Relaxed structures from a DFT study of these cases, among others:
- MoO2Cl2 adsorbed on a full inhibitor layer of (dimethylamino)dimethyl(octyl)silane (bound by SiMe2(nOct)(NMe2) → SiC12H28N* + ½ H2; 2.6 per nm²) on bare Mo(110)
- the reaction MoO2Cl2 → MoOCl2* + O* at a full inhibitor layer of (dimethylamino)dimethyl(octyl)silane (bound by SiMe2(nOct)(NMe2) → SiC12H28N* + ½ H2; 2.6 per nm²) on bare Mo(110)
- the reaction [C12H28NSi]* + MoO2Cl2 → Cl* + [C12H28NSi]MoO2Cl* at a full inhibitor layer of (dimethylamino)dimethyl(octyl)silane (bound by SiMe2(nOct)(NMe2) → SiC12H28N* + ½ H2; 2.6 per nm²) on bare Mo(110)
- the reaction MoO2Cl2 → MoO2Cl* + Cl* at a full inhibitor layer of (dimethylamino)dimethyl(octyl)silane (bound by SiMe2(nOct)(NMe2) → SiC12H28N* + ½ H2; 2.6 per nm²) on bare Mo(110)
- MoO2Cl2 adsorbed on a full inhibitor layer of (dimethylamino)dimethyl(octyl)silane (bound by SiMe2(nOct)(NMe2) → SiC12H28N* + ½ H2; 2.6 per nm²), less one molecule per cell, on bare Mo(110)
- the reaction MoO2Cl2 → MoO2Cl* + Cl* at a full inhibitor layer of (dimethylamino)dimethyl(octyl)silane (bound by SiMe2(nOct)(NMe2) → SiC12H28N* + ½ H2; 2.6 per nm²), less one molecule per cell, on bare Mo(110)
- the reaction MoO2Cl2 → MoOCl2* + O* at a full inhibitor layer of (dimethylamino)dimethyl(octyl)silane (bound by SiMe2(nOct)(NMe2) → SiC12H28N* + ½ H2; 2.6 per nm²), less one molecule per cell, on bare Mo(110)
- the reaction MoO2Cl2 → MoO2Cl2* (between the inhibitors) at a full inhibitor layer of (dimethylamino)dimethyl(octyl)silane (bound by SiMe2(nOct)(NMe2) → SiC12H28N* + ½ H2; 2.6 per nm²), less one molecule per cell, on bare Mo(110)

They can include metastable forms and reference structures, such as a clean host or a free molecule. Learned potentials proposed many of the starting structures, and made any amorphous part.

A slab (C36Cl2H84Mo89N3O2Si3), relaxed in r2SCAN+rVV10 with the first 44 atoms held:
219
Lattice="12.9631 0 0 -6.1003 11.8623 0 0 0 32.5" pbc="T T F"
Mo 6.482 0 6
Mo 9.15 0.539 6
Mo 11.819 1.078 6
Mo 1.525 1.618 6
Mo 4.194 2.157 6
Mo 6.863 2.696 6
Mo 9.532 3.235 6
Mo -0.762 3.774 6
Mo 1.906 4.314 6
Mo 4.575 4.853 6
Mo 7.244 5.392 6
Mo -3.05 5.931 6
Mo -0.381 6.47 6
Mo 2.288 7.01 6
Mo 4.957 7.549 6
Mo 7.625 8.088 6
Mo -2.669 8.627 6
Mo 0 9.166 6
Mo 2.669 9.706 6
Mo 5.338 10.245 6
Mo -4.957 10.784 6
Mo -2.288 11.323 6
Mo 0 0 8.223
Mo 2.669 0.539 8.223
Mo 5.338 1.078 8.223
Mo 8.007 1.618 8.223
Mo 10.676 2.157 8.223
Mo 0.381 2.696 8.223
Mo 3.05 3.235 8.223
Mo 5.719 3.774 8.223
Mo 8.388 4.314 8.223
Mo -1.906 4.853 8.223
Mo 0.763 5.392 8.223
Mo 3.431 5.931 8.223
Mo 6.1 6.47 8.223
Mo 8.769 7.01 8.223
Mo -1.525 7.549 8.223
Mo 1.144 8.088 8.223
Mo 3.813 8.627 8.223
Mo 6.482 9.166 8.223
Mo -3.813 9.706 8.223
Mo -1.144 10.245 8.223
Mo 1.525 10.784 8.223
Mo 4.194 11.323 8.223
Mo 9.519 3.247 10.439
Mo 4.583 4.829 10.433
Mo 7.6 8.107 10.421
Mo -0.022 9.17 10.441
Mo -4.933 10.767 10.428
Mo 6.48 0.003 10.461
Mo 9.154 0.537 10.469
Mo 11.81 1.058 10.461
Mo 1.521 1.602 10.466
Mo 4.188 2.159 10.458
Mo 6.887 2.7 10.476
Mo -0.747 3.767 10.453
Mo 1.903 4.322 10.478
Mo 7.242 5.403 10.471
Mo 9.895 5.923 10.472
Mo -0.389 6.46 10.482
Mo 2.273 6.992 10.46
Mo 4.951 7.531 10.456
Mo -2.665 8.612 10.465
Mo 2.681 9.716 10.473
Mo 5.345 10.262 10.468
Mo -2.285 11.329 10.459
Mo 12.915 0.031 12.619
Mo 2.679 0.539 12.578
Mo 5.349 1.066 12.603
Mo 8.021 1.606 12.599
Mo 10.65 2.119 12.567
Mo 0.4 2.706 12.59
Mo 3.054 3.253 12.611
Mo 5.681 3.787 12.573
Mo -1.941 4.863 12.586
Mo 3.383 5.964 12.612
Mo 6.113 6.477 12.556
Mo 8.819 6.995 12.599
Mo 1.118 8.049 12.583
Mo 3.896 8.661 12.587
Mo 6.521 9.182 12.561
Mo -3.814 9.723 12.571
Mo -1.138 10.232 12.58
Mo 1.531 10.785 12.586
Mo 8.295 4.277 12.746
Mo -1.507 7.578 12.661
Mo 0.746 5.278 12.783
Mo 4.166 11.203 12.828
C 2.75 7.492 14.229
C -0.711 1.526 14.292
C -2.717 6.397 14.331
H 1.915 8.306 14.338
H 11.239 2.047 14.481
H -2.177 5.399 14.532
H 3.621 8.108 14.587
H -0.015 2.296 14.71
H -2.015 7.137 14.8
H 3.144 3.993 15.013
N 8.097 4.547 15.145
H 6.13 5.377 15.127
H 6.866 7.534 15.066
H 2.05 0.586 15.228
H 1.688 2.989 15.171
H 6.206 3.607 15.239
H 7.527 10.347 15.241
N 1.339 5.083 15.307
N 4.47 11.219 15.328
H -2.942 10.285 15.445
H 9.231 0.975 15.481
H 8.18 2.498 15.52
H 9.762 3.301 15.543
C 2.182 3.889 15.543
C 6.68 4.544 15.568
Si 8.89 6.116 15.606
H 5.374 9.302 15.555
H 2.372 11.253 15.578
Si 12.06 0.325 15.712
H 4.517 0.562 15.696
H -0.456 4.05 15.728
C 8.716 3.397 15.833
Si 2.249 6.577 15.769
C 7.615 7.452 15.859
H 8.137 8.411 15.897
C 3.246 11.838 15.884
H -0.529 5.794 16.001
H 3.648 9.394 15.968
C 4.603 9.917 16.018
C -5.526 11.09 16.045
C 0.101 4.914 16.102
H 0.249 8.024 16.055
C -4.207 11.861 16.153
C -3.004 10.939 16.331
H -0.849 10.98 16.359
C -1.682 11.681 16.503
H 2.39 3.739 16.61
H 4.219 5.283 16.577
H 6.592 4.599 16.663
H 4.46 7.004 16.728
C 1.081 7.704 16.69
H 7.114 7.301 16.82
H 8.635 3.484 16.924
C 3.719 6.207 16.88
H -2.131 7.751 16.911
H 9.378 0.02 16.982
H 1.843 0.728 16.97
H 1.622 8.609 16.988
H 7.259 10.539 16.979
H 4.841 10.057 17.085
H 10.946 2.043 17.176
H 5.841 2.119 17.241
H 0.32 4.752 17.166
H -3.169 10.277 17.191
C 11.742 1.302 17.274
H -2.469 5.191 17.288
C 9.696 5.943 17.301
H -0.301 1.832 17.535
H 0.68 7.252 17.598
H 6.713 0.681 17.746
C -2.698 7.299 17.739
C 4.564 0.503 17.858
H -3.52 7.996 17.938
H 3.71 1.165 18.044
C 5.847 1.314 17.989
H 8.959 5.593 18.037
H 11.497 0.662 18.126
H -0.849 9.046 18.235
H 6.173 6.294 18.284
C 3.311 6.124 18.359
H 2.433 5.479 18.464
H 7.352 8.54 18.629
H -1.565 11.603 18.647
O 1.618 2.629 18.668
H 2.978 7.11 18.699
H 7.148 3.688 18.827
H -0.991 6.51 18.783
H 4.894 8.361 18.929
H 1.122 10.076 18.932
H 4.613 4.553 19.021
C -1.776 7.256 18.951
H -4.349 10.741 19.03
H 8.163 2.288 19.189
C -1.141 8.621 19.205
C 4.401 5.595 19.29
C 5.708 6.384 19.274
C 6.033 1.912 19.378
H 6.131 10.585 19.406
C 7.251 2.818 19.483
H 3.298 11.219 19.467
C 5.573 7.861 19.632
C 6.912 8.59 19.634
H -1.89 9.311 19.613
H 5.13 2.466 19.657
H -2.325 6.91 19.835
H 0.734 7.757 19.813
O 0.583 4.873 20.001
H 6.41 5.915 19.973
C 0.892 9.894 19.992
C -4.774 10.738 20.037
H 6.116 1.099 20.108
Mo 1.034 3.244 20.148
C 0.094 8.6 20.099
C 6.831 10.05 20.061
H 4.005 5.571 20.311
H 7.613 8.061 20.293
H 0.267 10.738 20.307
H -4.842 11.775 20.37
H 7.397 3.189 20.499
H 2.775 9.011 20.526
C 3.022 11.152 20.525
H 5.104 7.952 20.619
H -4.066 10.224 20.692
H 8.561 0.195 20.773
C 2.191 9.902 20.785
Cl -0.755 2.021 20.871
H -0.189 8.415 21.141
H 6.402 10.112 21.067
H 3.945 11.162 21.107
Cl 2.628 2.982 21.755
H 1.969 9.818 21.854

A slab (C36Cl2H84Mo89N3O2Si3), relaxed in r2SCAN+rVV10 with the first 44 atoms held:
219
Lattice="12.9631 0 0 -6.1003 11.8623 0 0 0 32.5" pbc="T T F"
Mo 6.482 0 6
Mo 9.15 0.539 6
Mo 11.819 1.078 6
Mo 1.525 1.618 6
Mo 4.194 2.157 6
Mo 6.863 2.696 6
Mo 9.532 3.235 6
Mo -0.762 3.774 6
Mo 1.906 4.314 6
Mo 4.575 4.853 6
Mo 7.244 5.392 6
Mo -3.05 5.931 6
Mo -0.381 6.47 6
Mo 2.288 7.01 6
Mo 4.957 7.549 6
Mo 7.625 8.088 6
Mo -2.669 8.627 6
Mo 0 9.166 6
Mo 2.669 9.706 6
Mo 5.338 10.245 6
Mo -4.957 10.784 6
Mo -2.288 11.323 6
Mo 0 0 8.223
Mo 2.669 0.539 8.223
Mo 5.338 1.078 8.223
Mo 8.007 1.618 8.223
Mo 10.676 2.157 8.223
Mo 0.381 2.696 8.223
Mo 3.05 3.235 8.223
Mo 5.719 3.774 8.223
Mo 8.388 4.314 8.223
Mo -1.906 4.853 8.223
Mo 0.763 5.392 8.223
Mo 3.431 5.931 8.223
Mo 6.1 6.47 8.223
Mo 8.769 7.01 8.223
Mo -1.525 7.549 8.223
Mo 1.144 8.088 8.223
Mo 3.813 8.627 8.223
Mo 6.482 9.166 8.223
Mo -3.813 9.706 8.223
Mo -1.144 10.245 8.223
Mo 1.525 10.784 8.223
Mo 4.194 11.323 8.223
Mo 9.517 3.249 10.442
Mo 4.576 4.838 10.439
Mo 7.597 8.105 10.422
Mo -4.94 10.769 10.426
Mo 6.479 0.003 10.458
Mo 9.153 0.538 10.472
Mo 11.809 1.055 10.464
Mo 1.519 1.602 10.461
Mo 4.189 2.159 10.453
Mo 6.882 2.702 10.475
Mo -0.745 3.774 10.456
Mo 1.904 4.322 10.458
Mo 7.244 5.404 10.483
Mo 9.895 5.926 10.474
Mo -0.393 6.461 10.46
Mo 2.272 7.002 10.469
Mo 4.948 7.536 10.451
Mo -2.667 8.616 10.468
Mo 0.002 9.163 10.464
Mo 2.685 9.734 10.463
Mo 5.331 10.254 10.483
Mo -2.281 11.327 10.46
Mo 12.927 0.046 12.621
Mo 2.686 0.537 12.573
Mo 5.351 1.057 12.611
Mo 8.028 1.599 12.593
Mo 10.653 2.13 12.569
Mo 0.399 2.713 12.567
Mo 3.062 3.237 12.6
Mo 5.709 3.752 12.57
Mo -1.94 4.869 12.574
Mo 3.413 5.938 12.606
Mo 6.114 6.485 12.561
Mo 8.809 6.998 12.603
Mo -1.522 7.591 12.646
Mo 1.088 8.091 12.561
Mo 3.855 8.61 12.616
Mo 6.529 9.186 12.552
Mo -3.817 9.729 12.574
Mo -1.143 10.251 12.594
Mo 1.528 10.782 12.594
Mo 8.306 4.276 12.756
Mo 0.823 5.36 12.76
Mo 4.178 11.199 12.818
C -0.694 1.571 14.288
C -2.694 6.428 14.315
H 11.249 2.078 14.48
H -2.154 5.428 14.513
C 3.79 7.04 14.504
H 3.59 8.149 14.587
H -0.013 2.344 14.717
H -1.985 7.168 14.777
H 1.767 3.006 14.865
H 3.261 3.969 14.96
H 4.77 6.911 14.991
H 6.948 7.576 15.11
N 8.161 4.572 15.186
N 1.465 5.104 15.156
H 6.191 5.375 15.165
H 7.606 10.406 15.184
H 2.093 0.652 15.251
H 6.284 3.609 15.296
N 4.502 11.252 15.267
H 9.235 0.985 15.401
C 2.241 3.857 15.371
H 0.667 8.175 15.446
H 5.433 9.35 15.496
H 2.405 11.251 15.53
H 8.258 2.529 15.59
H 9.837 3.336 15.559
C 6.747 4.554 15.616
Si 8.954 6.147 15.63
H -2.875 10.355 15.563
Si 12.088 0.349 15.684
H 4.558 0.63 15.745
H -0.356 4.147 15.665
H -0.373 5.909 15.815
Si 2.504 6.481 15.752
C 3.269 11.858 15.823
C 8.799 3.433 15.874
C 7.664 7.459 15.928
H 3.707 9.417 15.907
C 0.23 5.018 15.971
H 8.171 8.42 16.039
C 4.651 9.954 15.957
C -5.487 11.124 16.006
C 1.906 0.066 16.172
C 1.338 7.856 16.253
H 2.332 3.604 16.433
C -2.979 11.04 16.42
H 1.897 8.738 16.576
H -0.831 11.118 16.564
C -1.678 11.816 16.604
H 6.659 4.622 16.71
H 9.406 0.055 16.917
H 4.239 5.17 16.903
H 7.13 7.25 16.862
H -2.076 7.882 16.914
H 7.291 10.542 16.918
H 1.799 0.798 16.981
H 8.75 3.536 16.966
H 0.46 4.924 17.041
H 4.884 10.102 17.021
H 0.725 7.542 17.103
H 10.983 2.053 17.169
H 5.869 2.243 17.21
H -2.274 5.296 17.221
C 11.755 1.288 17.268
C 3.451 5.853 17.25
C 9.85 5.998 17.283
H -3.16 10.412 17.301
H 4.683 7.626 17.438
H -0.288 1.787 17.587
C -2.619 7.382 17.731
C 4.484 0.75 17.903
H 2.798 5.258 17.896
H -3.488 8.02 17.932
H 6.635 0.885 18.015
H 3.63 1.435 17.971
H 11.456 0.626 18.087
C 5.766 1.557 18.062
H 9.179 5.592 18.052
C 4.079 6.974 18.082
H 3.284 7.601 18.501
O 1.591 2.964 18.736
H 5.822 9.098 18.737
H -1.145 9.432 18.655
H 0.821 10.471 18.67
H 4.386 0.059 18.751
H 7.276 3.834 18.779
H 5.791 5.888 18.813
H -0.777 6.888 18.751
H 3.247 9.85 18.824
C -1.731 7.383 18.969
H 7.192 8.036 19.007
H -4.464 10.194 19.127
H 7.09 11.232 19.135
H 3.03 11.579 19.129
C 4.941 6.447 19.228
C 5.806 2.349 19.363
H 4.966 3.053 19.38
C 6.37 8.557 19.519
C -1.497 8.801 19.482
C 2.802 10.58 19.507
H 7.969 2.413 19.562
C 7.115 3.098 19.572
H 1.217 8.199 19.571
C 1.301 10.363 19.65
O 1.191 5.587 19.675
H 4.349 5.722 19.798
H -2.202 6.785 19.759
H -2.467 9.218 19.778
C -5.202 10.663 19.79
Mo 0.923 3.935 19.97
Cl -1.327 3.557 20.105
H 2.146 0.531 20.203
H 5.64 1.663 20.202
C 5.454 7.531 20.175
C 0.948 9.008 20.26
H 0.881 11.156 20.28
H 7.13 3.635 20.523
C 6.962 9.571 20.491
H 3.305 10.472 20.472
H 4.597 8.048 20.623
C -0.522 8.89 20.659
C -4.499 11.617 20.744
H 5.991 7.056 21.004
H 6.156 10.03 21.078
H 1.568 8.856 21.152
H 7.605 9.051 21.212
H -0.658 8.009 21.296
H -0.776 9.757 21.279
H 0.884 0.25 21.403
H -3.785 11.084 21.377
Cl 1.771 3.352 22

A slab (C36H84Mo88N3Si3), relaxed in r2SCAN+rVV10 with the first 44 atoms held:
214
Lattice="12.9631 0 0 -6.1003 11.8623 0 0 0 30" pbc="T T F"
Mo 6.482 0 6
Mo 9.15 0.539 6
Mo 11.819 1.078 6
Mo 1.525 1.618 6
Mo 4.194 2.157 6
Mo 6.863 2.696 6
Mo 9.532 3.235 6
Mo -0.762 3.774 6
Mo 1.906 4.314 6
Mo 4.575 4.853 6
Mo 7.244 5.392 6
Mo -3.05 5.931 6
Mo -0.381 6.47 6
Mo 2.288 7.01 6
Mo 4.957 7.549 6
Mo 7.625 8.088 6
Mo -2.669 8.627 6
Mo 0 9.166 6
Mo 2.669 9.706 6
Mo 5.338 10.245 6
Mo -4.957 10.784 6
Mo -2.288 11.323 6
Mo 0 0 8.223
Mo 2.669 0.539 8.223
Mo 5.338 1.078 8.223
Mo 8.007 1.618 8.223
Mo 10.676 2.157 8.223
Mo 0.381 2.696 8.223
Mo 3.05 3.235 8.223
Mo 5.719 3.774 8.223
Mo 8.388 4.314 8.223
Mo -1.906 4.853 8.223
Mo 0.763 5.392 8.223
Mo 3.431 5.931 8.223
Mo 6.1 6.47 8.223
Mo 8.769 7.01 8.223
Mo -1.525 7.549 8.223
Mo 1.144 8.088 8.223
Mo 3.813 8.627 8.223
Mo 6.482 9.166 8.223
Mo -3.813 9.706 8.223
Mo -1.144 10.245 8.223
Mo 1.525 10.784 8.223
Mo 4.194 11.323 8.223
Mo 9.518 3.248 10.442
Mo 4.576 4.839 10.435
Mo 7.597 8.107 10.42
Mo -4.94 10.767 10.425
Mo 6.479 0.002 10.458
Mo 9.154 0.537 10.473
Mo 11.81 1.057 10.463
Mo 1.518 1.602 10.458
Mo 4.187 2.161 10.451
Mo 6.881 2.699 10.473
Mo -0.746 3.773 10.456
Mo 1.905 4.324 10.459
Mo 7.245 5.403 10.482
Mo 9.897 5.926 10.47
Mo -0.39 6.46 10.464
Mo 2.274 7.004 10.47
Mo 4.949 7.534 10.454
Mo -2.666 8.616 10.468
Mo 0.002 9.162 10.464
Mo 2.686 9.731 10.463
Mo 5.33 10.253 10.482
Mo -2.281 11.328 10.459
Mo 12.925 0.047 12.621
Mo 2.687 0.539 12.569
Mo 5.349 1.061 12.614
Mo 8.023 1.598 12.595
Mo 10.654 2.131 12.571
Mo 0.407 2.717 12.572
Mo 3.068 3.234 12.586
Mo 5.704 3.754 12.567
Mo -1.942 4.871 12.574
Mo 3.414 5.938 12.622
Mo 6.121 6.483 12.557
Mo 8.808 6.999 12.603
Mo 1.088 8.098 12.56
Mo 3.856 8.607 12.625
Mo 6.526 9.181 12.556
Mo -3.821 9.728 12.575
Mo -1.145 10.253 12.599
Mo 1.525 10.785 12.597
Mo -1.523 7.596 12.651
Mo 8.301 4.275 12.75
Mo 0.819 5.363 12.755
Mo 4.176 11.203 12.809
C -0.687 1.572 14.293
C -2.703 6.425 14.321
H 11.253 2.076 14.482
H -2.156 5.427 14.511
C 3.758 7.041 14.543
H 3.598 8.158 14.602
H -0.004 2.359 14.698
H -1.992 7.171 14.774
H 1.731 3.039 15.002
H 4.737 6.891 15.024
H 3.218 3.994 15.064
N 8.138 4.574 15.2
N 1.433 5.139 15.239
H 6.175 5.393 15.183
H 6.944 7.588 15.172
H -5.351 10.407 15.209
H 2.112 0.653 15.291
H 6.254 3.63 15.319
N 4.519 11.273 15.312
H 9.278 1.024 15.418
H 0.641 8.248 15.409
H 9.8 3.314 15.543
C 2.204 3.901 15.483
H 5.428 9.364 15.539
H -2.868 10.343 15.537
H 8.213 2.526 15.567
C 6.726 4.57 15.636
Si 8.948 6.139 15.625
H 2.424 11.306 15.559
Si 12.113 0.36 15.69
H 4.594 0.581 15.73
H -0.403 4.191 15.683
H -0.416 5.95 15.846
Si 2.453 6.538 15.781
C 9.396 0.038 15.853
C 8.764 3.419 15.867
H 3.699 9.444 15.926
C 0.18 5.056 16.013
C 7.676 7.459 15.973
C 4.647 9.973 15.994
C -5.472 11.124 16.032
H 8.191 8.416 16.08
C 1.932 0.047 16.197
C 1.284 7.93 16.239
C -2.956 11.008 16.411
H -0.805 11.057 16.532
H 2.298 3.685 16.556
H 1.844 8.81 16.565
C -1.643 11.766 16.586
H 6.644 4.644 16.732
H 9.425 0.11 16.948
H 7.162 7.241 16.916
H 7.296 10.542 16.942
H 1.839 0.759 17.027
H 8.72 3.502 16.961
H -2.057 7.828 16.957
H 0.374 4.951 17.093
H 4.087 5.196 17.053
H 0.637 7.635 17.071
H 4.868 10.11 17.063
H 11.026 2.076 17.186
H 5.943 2.176 17.199
H -2.289 5.239 17.2
C 11.801 1.312 17.286
C 3.357 5.964 17.342
C 9.846 5.952 17.283
H -3.13 10.361 17.28
H 4.733 7.633 17.408
H -0.24 1.817 17.589
C -2.603 7.316 17.762
C 4.547 0.692 17.888
H 6.699 0.803 17.983
H 3.704 1.391 17.96
C 5.839 1.483 18.044
H 2.66 5.466 18.03
H 9.165 5.54 18.041
H -3.463 7.961 17.979
H 11.51 0.649 18.108
C 4.089 7.076 18.098
H 3.361 7.798 18.486
H 4.44 0.002 18.737
H 0.721 10.432 18.737
H 7.343 3.771 18.788
H -0.748 6.825 18.754
H 5.859 9.189 18.762
H -1.214 9.366 18.77
H 3.178 9.954 18.823
H 5.755 5.946 18.862
C -1.714 7.284 19.001
H 7.204 8.091 18.998
H -4.391 10.222 19.133
H -5.768 11.299 19.188
H 2.865 11.652 19.187
C 4.926 6.545 19.263
C 5.894 2.259 19.355
H 5.054 2.964 19.389
H 8.058 2.338 19.525
C 6.406 8.628 19.529
C 2.707 10.63 19.541
C 7.199 3.015 19.565
H 1.224 8.169 19.557
C -1.514 8.685 19.576
C 1.223 10.326 19.704
H 4.309 5.851 19.846
H -2.169 6.643 19.766
C -5.105 10.694 19.818
H -2.49 9.047 19.918
H 5.737 1.562 20.187
C 5.474 7.622 20.196
H 2.304 0.509 20.262
C 0.946 8.941 20.287
H 0.772 11.079 20.362
H 7.221 3.526 20.529
C 7.036 9.611 20.508
H 3.237 10.522 20.491
H 4.634 8.163 20.65
C -0.507 8.759 20.726
C -4.358 11.598 20.788
H 6.008 7.139 21.023
H 6.251 10.081 21.113
H 1.601 8.788 21.153
H 7.674 9.062 21.212
H -0.601 7.855 21.337
H -0.764 9.598 21.383
H -3.649 11.024 21.391
H 1.052 0.231 21.476

A slab (C36Cl2H84Mo89N3O2Si3, net moment 0.6 μB), relaxed in r2SCAN+rVV10 with the first 44 atoms held:
219
Lattice="12.9631 0 0 -6.1003 11.8623 0 0 0 32.5" pbc="T T F"
Mo 6.482 0 6
Mo 9.15 0.539 6
Mo 11.819 1.078 6
Mo 1.525 1.618 6
Mo 4.194 2.157 6
Mo 6.863 2.696 6
Mo 9.532 3.235 6
Mo -0.762 3.774 6
Mo 1.906 4.314 6
Mo 4.575 4.853 6
Mo 7.244 5.392 6
Mo -3.05 5.931 6
Mo -0.381 6.47 6
Mo 2.288 7.01 6
Mo 4.957 7.549 6
Mo 7.625 8.088 6
Mo -2.669 8.627 6
Mo 0 9.166 6
Mo 2.669 9.706 6
Mo 5.338 10.245 6
Mo -4.957 10.784 6
Mo -2.288 11.323 6
Mo 0 0 8.223
Mo 2.669 0.539 8.223
Mo 5.338 1.078 8.223
Mo 8.007 1.618 8.223
Mo 10.676 2.157 8.223
Mo 0.381 2.696 8.223
Mo 3.05 3.235 8.223
Mo 5.719 3.774 8.223
Mo 8.388 4.314 8.223
Mo -1.906 4.853 8.223
Mo 0.763 5.392 8.223
Mo 3.431 5.931 8.223
Mo 6.1 6.47 8.223
Mo 8.769 7.01 8.223
Mo -1.525 7.549 8.223
Mo 1.144 8.088 8.223
Mo 3.813 8.627 8.223
Mo 6.482 9.166 8.223
Mo -3.813 9.706 8.223
Mo -1.144 10.245 8.223
Mo 1.525 10.784 8.223
Mo 4.194 11.323 8.223
Mo 9.518 3.248 10.441
Mo 4.576 4.837 10.439
Mo 7.597 8.105 10.422
Mo -4.94 10.769 10.426
Mo 6.479 0.003 10.458
Mo 9.153 0.538 10.472
Mo 11.81 1.056 10.464
Mo 1.519 1.602 10.461
Mo 4.189 2.159 10.453
Mo 6.882 2.702 10.475
Mo -0.745 3.774 10.456
Mo 1.904 4.321 10.457
Mo 7.244 5.403 10.483
Mo 9.895 5.925 10.474
Mo -0.393 6.461 10.46
Mo 2.272 7.003 10.469
Mo 4.948 7.535 10.451
Mo -2.667 8.616 10.468
Mo 0.002 9.163 10.464
Mo 2.685 9.734 10.463
Mo 5.331 10.254 10.482
Mo -2.281 11.327 10.46
Mo 12.927 0.046 12.621
Mo 2.686 0.537 12.573
Mo 5.351 1.057 12.611
Mo 8.028 1.599 12.593
Mo 10.653 2.13 12.569
Mo 0.399 2.713 12.567
Mo 3.062 3.237 12.599
Mo 5.709 3.752 12.57
Mo -1.939 4.869 12.573
Mo 3.414 5.938 12.605
Mo 6.114 6.485 12.56
Mo 8.808 6.998 12.604
Mo -1.522 7.591 12.647
Mo 1.088 8.092 12.561
Mo 3.855 8.611 12.616
Mo 6.529 9.185 12.551
Mo -3.817 9.728 12.574
Mo -1.142 10.251 12.594
Mo 1.528 10.783 12.594
Mo 8.306 4.276 12.757
Mo 0.823 5.36 12.759
Mo 4.179 11.199 12.818
C -0.694 1.569 14.287
C -2.696 6.427 14.314
H 11.25 2.076 14.481
H -2.156 5.428 14.513
C 3.788 7.039 14.503
H 3.59 8.147 14.587
H -0.012 2.34 14.718
H -1.987 7.167 14.777
H 1.769 3.005 14.863
H 3.263 3.97 14.957
H 4.768 6.908 14.988
H 6.947 7.576 15.11
H 2.095 0.651 15.246
N 8.159 4.572 15.184
N 1.466 5.105 15.151
H 6.189 5.376 15.166
H 7.606 10.404 15.18
H 6.281 3.61 15.297
N 4.503 11.252 15.265
H 9.237 0.986 15.401
C 2.243 3.858 15.367
H 0.665 8.173 15.446
H 5.433 9.35 15.499
H 2.406 11.252 15.529
H 8.257 2.529 15.589
H 9.836 3.336 15.559
C 6.745 4.555 15.616
Si 8.953 6.145 15.632
H -2.872 10.354 15.558
Si 12.089 0.349 15.688
H 4.561 0.631 15.742
H -0.354 4.146 15.662
H -0.373 5.908 15.812
Si 2.504 6.479 15.756
C 3.271 11.859 15.822
C 8.797 3.432 15.874
C 7.663 7.458 15.927
H 3.707 9.418 15.908
C 0.231 5.017 15.967
H 8.17 8.419 16.039
C 4.651 9.954 15.958
C -5.485 11.123 16.002
C 1.908 0.065 16.167
C 1.337 7.855 16.252
H 2.333 3.605 16.43
C -2.976 11.04 16.415
H 1.895 8.737 16.576
H -0.829 11.117 16.56
C -1.676 11.816 16.6
H 6.658 4.622 16.71
H 9.408 0.055 16.916
H 4.241 5.169 16.904
H 7.128 7.249 16.861
H -2.077 7.883 16.914
H 7.294 10.542 16.914
H 1.801 0.797 16.976
H 8.748 3.535 16.965
H 0.462 4.924 17.037
H 4.883 10.104 17.022
H 0.725 7.539 17.102
H 10.985 2.055 17.171
H 5.87 2.241 17.207
H -2.271 5.295 17.221
C 11.756 1.288 17.269
C 3.453 5.851 17.25
C 9.851 5.996 17.282
H -3.158 10.412 17.296
H 4.683 7.626 17.44
H -0.287 1.787 17.589
C -2.619 7.381 17.73
C 4.486 0.748 17.9
H 2.8 5.257 17.897
H -3.488 8.018 17.932
H 6.638 0.883 18.01
H 3.632 1.432 17.97
H 11.457 0.627 18.089
C 5.769 1.554 18.058
H 9.181 5.59 18.052
C 4.079 6.973 18.083
H 3.283 7.598 18.503
H 4.389 0.057 18.748
O 1.577 2.946 18.677
H 5.819 9.098 18.737
H -1.147 9.431 18.655
H 0.817 10.472 18.67
H 7.28 3.833 18.779
H 5.791 5.887 18.814
H -0.776 6.888 18.75
H 3.243 9.851 18.82
C -1.73 7.381 18.968
H 7.189 8.037 19.006
H -4.467 10.195 19.124
H 7.087 11.233 19.134
H 3.028 11.58 19.127
C 4.94 6.447 19.229
C 5.81 2.345 19.361
H 4.968 3.048 19.379
C 6.368 8.558 19.518
C -1.498 8.8 19.482
C 2.8 10.58 19.504
H 7.973 2.413 19.563
C 7.118 3.096 19.571
O 1.181 5.599 19.631
H 1.216 8.198 19.569
C 1.299 10.363 19.649
H 4.348 5.722 19.799
H -2.2 6.782 19.757
H -2.469 9.215 19.778
C -5.205 10.664 19.787
Mo 0.925 3.938 19.912
Cl -1.331 3.545 20.087
H 2.141 0.534 20.199
H 5.644 1.658 20.199
C 5.453 7.531 20.175
C 0.948 9.007 20.258
H 0.88 11.156 20.28
H 7.13 3.632 20.522
C 6.96 9.572 20.49
H 3.304 10.471 20.468
H 4.596 8.047 20.624
C -0.523 8.888 20.658
C -4.502 11.618 20.74
H 5.99 7.056 21.004
H 1.568 8.855 21.149
H 6.155 10.031 21.077
H 7.603 9.052 21.21
H -0.657 8.006 21.293
H -0.777 9.755 21.279
H 0.882 0.253 21.399
H -3.787 11.086 21.373
Cl 1.75 3.342 21.958
